## monoclinic O2Zr [P21/c, #14], nearest-neighbor La(Zr)–La(Zr) pair, charge -1, spin 1/2, about C1 symmetry, nucleus: Zr with 7 O at 2.05 to 2.27 Å, 2.18 Å from the atom with the most spin
PBEsol on HSE06 geometries results
remark: this charge is never the stable one
e²qQ/h (⁹¹Zr): 24.2 MHz
∫(ρ↑ − ρ↓) dV over the atom's Voronoi cell: -0.012 electrons

## ZrSiO4 [I41/amd], Al on Si's site next to a vacancy of O, charge +2, spin 1/2, about C1 symmetry, nucleus: Zr with 8 O at 2.11 to 2.31 Å, 2.18 Å from the atom with the most spin
PBEsol on HSE06 geometries results
e²qQ/h (⁹¹Zr): -22.7 MHz
∫(ρ↑ − ρ↓) dV over the atom's Voronoi cell: -0.011 electrons